DFT results

wurtzite ZnSe (#186), (10-10) biaxial strain, ε∥ = +2.4%, ε⊥ = 0 / HSE06@PBE / calculated smallest direct gap 1.849 eV [experimental value: unstrained ZnSe (wurtzite, P63mc): band gap = 2.8 eV]
CrCoB2 (Pmn21) / SevenNet-l3i5 (machine-learned potential) / bulk modulus B 249 GPa
ScNbO4 (#65), uniaxially strained by +3% along [010] / PET-OMat-S (machine-learned potential) / atomic volume 12.6 Å^3/atom
MgHgS2 (#115), -3.6% biaxial strain parallel to (001) / DFT-PBEsol (remark: without LO-TO splitting) / highest optical phonon frequency at Γ 350 cm-1
PdNiGe2 (#31) / SevenNet-0 (machine-learned potential) / shear modulus (VRH average) 22.12 GPa / VRH Young's modulus 62.44 GPa
TaSi4C5 (P3m1) / DFT-PBEsol / atomic volume 11.1 Å^3/atom
Mg2Co3Pd3C2 (P-4m2) / DFT (r2SCAN) (remark: doubtful: a missing or small moment may come from starting with too little spin, or none) / density 7.672 g/cm³ / ⟨dNN⟩ 2.106 Å / unit-cell parameter a 3.942 Å / unit cell dimension c 7.921 Å / average nearest-neighbor distance at the 2-coordinate Pd site 2.010 Å
NbIr (#51) / DFT-PBE / formation enthalpy -0.47 eV/atom
ScGaAl2N4 (P4/mmm) / HSEsol / calculated smallest direct gap 1.880 eV
SnGeO4 (#65) / DFT-PBEsol (remark: without LO-TO splitting) / highest optical phonon frequency at Γ 773 cm-1
Ni6GaSn (#187) / SevenNet-l3i5 (machine-learned potential) / formation enthalpy -0.24 eV/atom
TaMoS2Se2 (P3m1) / DFT (LDA) / atomic volume 18.9 Å^3/atom
TiFe2Pd (P4mm) / EAM (force field) (remark: doubtful: it relaxed to a cell whose proportions differ from the given one's by over 8%) / lowest zone-centre optic mode frequency (negative when imaginary) 146.1 cm-1
K3RbO2 (#224), external pressure of 4 GPa / DFT-PBEsol / atomic volume 19.9 Å^3/atom
FeCoNi2 (#216) / DFT-PBE / magnetization M 1.37 μB per atom
SnGe2Te3 (#156) / DFT (LDA) / bulk modulus B 42 GPa
CdCuO2 (#156) / DFT-PBEsol / atomic volume 13.4 Å^3/atom
BaSr2Sn3O9 (P4/mmm), +2.4% uniaxial strain along [110] / DFT-PBEsol / calculated smallest direct gap 1.590 eV
LiInO2 (#166) / AM05 (remark: doubtful: it includes the strain energy of another functional's geometry) / ΔE relative to P4/mmm -286.4 meV per atom
IrAl5 (#167), +0.8% biaxial strain parallel to (0001) / DFT-PBEsol / density of states within about 0.4 eV of the Fermi energy 0.428 states/eV per atom / E(ε) − E(0) 1.371 meV per atom / average in-plane normal stress (+ tensile, − compressive) 1.821 GPa
Al2PAs (#156), uniaxially strained by -2% along [0001] / HSE06@PBE / calculated energy band gap 2.33 eV
GeSn3O4 (#8), external pressure of 2 GPa / DFT (LDA) / calculated energy band gap 1.17 eV
Nb2CN (#38) / PET-OMAD-S (machine-learned potential) / atomic volume 10.8 Å^3/atom
PbZnTe2 (R-3m), at 4 GPa / DFT (LDA) / atomic volume 25.8 Å^3/atom